Calculated properties

formula  symmetry  case  method  remark  result
monoclinic ZrO2  P21/c  As on Zr's site, net spin 1 μB at charge -2 and 0 μB at charge -3  DD-r²SCAN  one charge is never the lowest (negative U); the same atoms are lower as another defect; a lower electronic state was found; the host also self-traps holes; such values missed their lab check  spectral width of the emission at T = 0 K (h⁺ capture, initial q = -3) 0.51 eV
decomposition of surface-bound CH3CH2I to surface-bound CH2CH2I and H on Rh(111) with 9.9 coadsorbed F atoms per nm²  -  slab area 1.01 × 10⁻¹⁴ cm² per cell  r²SCAN+rVV10//rev-vdW-DF2  not checked against measurements; the slab's lower magnetic state isn't used  surface reaction energy ΔE, each adsorbate in its own cell 0.63 eV